B4N2PAs (space group P3m1), at 3 GPa by rSCAN => volume 9.1 Å³ per atom
Mg$_2$SnPbS$_2$Se$_2$ (space group Cm, No. 8), -1% uniaxial strain along [001] by DFT (PBEsol) => volume 22.4 Å³ per atom
GaAl$_2$B$_2$N$_5$ (space group Imm2, No. 44), at 4 GPa by DFT (PBEsol) => volume 8.5 Å³ per atom
Ta$_2$VRh (space group P4/mmm, No. 123) by DFT-LDA => volume 15.0 Å³ per atom